Calculated properties

According to HSE06 hybrid DFT, VAgAl2 in P4/mmm has a theoretical band gap of 0.00 eV. According to PET-OMAD-S (machine-learned potential), Ta2NbWRu2 in Cmmm (-1.5% uniaxial strain along [001]) (remark: without LO-TO splitting) has a highest Γ-point phonon frequency of 231 cm⁻¹. According to MACE-MPA-0 (machine-learned potential), Mg5O2Te3 in I-4m2 has a lowest zone-centre optic mode frequency (negative when imaginary) of 10.13 cm⁻¹. At the HSE06 hybrid DFT level, LaAg3Al in Cm shows an average volume per atom of 21.8 Å³ per atom. According to r2SCAN meta-GGA, In5GaAsP3Sb2 in P1 (remark: doubtful: the gap is so narrow that the bands may be inverted) has an electron effective mass of 0.03 m_0. According to HSE06 hybrid DFT, PtNiGeSi in Pmm2 has a lowest zone-centre optic mode frequency (negative when imaginary) of 122.8 cm⁻¹. According to DFT (PBEsol), Rb2Ga2Br5Cl in P1 has a ΔEf of -1.38 eV atom⁻¹. According to r2SCAN meta-GGA, Ag3ZnAl6 in P-3m1 has a theoretical band gap of 0.00 eV. According to r2SCAN meta-GGA, TaNbCN in Imm2 (on the lattice of TaMoCN) has a λep of 0.823 and an average distance an electron travels between collisions at 300 K of 2.953 nm. At the PBEsol+D3 level, C3BrN in P2_1/m (at 1 GPa) shows a lowest zone-centre optic mode frequency (negative when imaginary) of 51.76 cm⁻¹. At the PET-OMat-S (machine-learned potential) level, TiNbSiC in P-3m1 shows a GH of 105.8 GPa, an E_Hill of 264.6 GPa, an elastic constant C11 of 279.8 GPa, an elastic constant C12 of 98.20 GPa, an elastic constant C13 of 133.7 GPa and an elastic constant C33 of 313.8 GPa. According to r2SCAN meta-GGA, Rb2HfBr4I2 in C2/m (-2.4% uniaxial strain along [010]) (remark: without LO-TO splitting) has a highest Γ-point phonon frequency of 200 cm⁻¹.